Simulation summary

Calculations on AgCoO2 (space group R-3m) (uniaxial [0001] strain of +0.75%) with HSE06 yield a theoretical bandgap of 2.7 eV.

With PBE+D3(BJ), we obtain for Bi3SbSe3Te3 (space group Pm) a reciprocal of the direction-averaged inverse hole effective mass of 0.097 m_0.

Calculations on PtHgIn (space group P3m1) (biaxially strained by -3.6% in the (0001) plane) with WC yield a N(E) within ~0.2 eV of E_F of 0.415 states/eV per atom.

With PBE, we obtain for a 2D slab of TiSTe (strained +2% along both in-plane axes) (remark: doubtful) a work function of 5.0 eV.

Calculations on CaAgAs (space group P63/mmc) (on the lattice of CaAuAs) with r2SCAN (remark: doubtful: the gap is so narrow that the bands may be crossed or inverted) yield a theoretical minimum direct band gap of 0.067 eV.

Calculations on WMo3S8 (space group P-6m2) with rev-vdW-DF2 yield a volume per atom of 18 Å3/atom.

With PBE, we obtain for MoP (space group P-6m2) (under 10 GPa) a N(E) within ~0.2 eV of E_F of 0.371 states/eV per atom and a mean Fermi velocity ⟨v_F⟩ of 6.448 10⁵ m/s.

With SCAN, we obtain for Mn2FeCo (space group P4/mmm) (uniaxial [001] strain of +2%) a density of states at the Fermi level of 0.474 states/eV per atom, a mean Fermi velocity ⟨v_F⟩ of 3.606 10⁵ m/s, a spin polarization near the Fermi level of 71.23 % and a maximum site-projected spin moment of 2.990 μ_B.

Calculations on PtCdPb (space group P-43m) with RPBE yield a volume per atom of 25 Å3/atom.

With r2SCAN, we obtain for Ge3S2Se (space group P-3m1) a volume per atom of 20 Å3/atom.

Calculations on rhombohedral GaLaO3 (space group R-3c) (+2.4% biaxial strain in the (0001) plane) with r2SCAN yield an energy difference ΔE with respect to the unstrained lattice of 15.99 meV atom⁻¹ and a mean biaxial stress (tension positive) of 8.773 GPa.

With MS2, we obtain for CoAu2InSn (space group P3m1) a N(E) within ~0.2 eV of E_F of 0.531 states/eV per atom, a spin polarization near the Fermi level of -31.86 % and a maximum site-projected spin moment of 2.097 μ_B.

Calculations on ordered In0.5Al0.5N (space group Pna2_1) (uniaxial [010] strain of -1%) with PBE yield a reciprocal of the direction-averaged inverse hole effective mass of 0.569 m_0, an energy difference ΔE with respect to the unstrained lattice of 0.916 meV atom⁻¹ and a uniaxial stress (tension positive) of -2.163 GPa.

Calculations on ordered LiTa0.5Nb0.5O3 (space group Amm2) with PBEsol (remark: doubtful) yield a m_e* of 2.50 m_0.

With PBE, we obtain for TlO4I (space group F-43m) (remark: without LO-TO splitting) a highest Γ-point phonon frequency of 801 cm⁻¹.

Calculations on Ag5HgSbO6 (space group P-31c) (biaxially strained by -3.6% in the (11-20) plane) with PBE yield a volume per atom of 15 Å3/atom.